Computed values

Q: What does DFT-r2SCAN give for an O atom (bonded to 2 In and 2 Ga; 3.17 Å from the defect) at an O vacancy (charge 0; the missing O was bonded to 2 In and 1 Zn; nearest metals In at 1.6 Å, In at 1.9 Å, Zn at 3.4 Å, Zn at 3.4 Å and Zn at 3.5 Å) in low-density amorphous structure of InGaZnO₄ at 5.53 grams per cubic centimetre (remark: such values missed their lab check; a learned potential made the glass; the sign means little, as η is near 1)?
A: The ¹⁷O quadrupole coupling constant (C_Q) is 2.45 MHz and the asymmetry parameter η of the electric field gradient tensor is 0.93.

Q: What does HSE06 on r²SCAN geometries give for an O atom (bonded to 2 In and 2 Zn at 2.01 to 2.23 Å) in amorphous In-Ga-Zn oxide (In:Ga:Zn = 3:1:2) (defect-free, quenched sample 7) (remark: such values missed their lab check; a learned potential made the glass)?
A: The ¹⁷O quadrupole coupling constant (C_Q) is 1.71 MHz.

Task: estimate the HSE06 on r²SCAN geometries result for an O atom (bonded to 2 In and 1 Zn; to 3 In and 1 Zn without the defect; 2.18 Å from the defect) at interstitial H (charge +1; as a hydroxyl; nearest metals Zn at 2.5 Å, In at 2.7 Å, In at 2.8 Å, In at 3.2 Å and In at 3.2 Å) in non-crystalline In–Ga–Zn oxide with [In]:[Ga]:[Zn] = 2:1:1 (remark: such values missed their lab check; a learned potential made the glass).
Answer: ¹⁷O quadrupole coupling constant (C_Q) 2.83 MHz

Task: estimate the LAK on r²SCAN geometries result for an O atom (bonded to 1 In, 2 Ga and 1 Zn; 4.00 Å from the defect) at interstitial H (charge -1; as H on metal; nearest metals Ga at 1.8 Å, Zn at 1.9 Å, In at 2.0 Å, Ga at 3.3 Å and Zn at 3.7 Å) in non-crystalline In–Ga–Zn oxide with [In]:[Ga]:[Zn] = 2:2:1 (remark: such values missed their lab check; a learned potential made the glass; usually not the lowest form at this charge).
Answer: ¹⁷O quadrupole coupling constant (C_Q) 4.22 MHz